{"formula": "Ga2IrNi", "sg": "No. 123", "xc": "r2SCAN meta-GGA", "magnitude of the Ga quadrupole coupling constant [MHz]": 5.18, "highest Ga NQR frequency [MHz]": 2.59}
{"formula": "GaInPtCa", "sg": "No. 12", "xc": "r2SCAN meta-GGA", "magnitude of the In quadrupole coupling constant [MHz]": 145, "highest In NQR frequency [MHz]": 23.1, "EFG tensor eigenvalue Vzz for Ga [×10²¹ V/m²]": 6.22, "EFG asymmetry parameter η at the Ga site": 0.33, "magnitude of the Ga quadrupole coupling constant [MHz]": 25.7, "highest Ga NQR frequency [MHz]": 13.1}
{"formula": "Zn17ZrCa", "sg": "No. 160", "xc": "r2SCAN meta-GGA", "magnitude of the Zr quadrupole coupling constant [MHz]": 1.39, "highest Zr NQR frequency [MHz]": 0.417}
{"formula": "CsAuNH3", "sg": "No. 15", "xc": "r2SCAN meta-GGA", "magnitude of the N quadrupole coupling constant [MHz]": 3.72, "highest N NQR frequency [MHz]": 2.86}